Simulation summary

thiospinel CuV2S4; r2SCAN0; μ_spin(Cu) 0.53 μB; μ_spin(V) 1.75 μB
Y-124 [Cmmm]; LAK; μ_spin(Cu) 0.57 μB
Cu3Mg(OH)6Cl2 [P-3m1]; optB88-vdW; μ_spin(Cu) 0.63 μB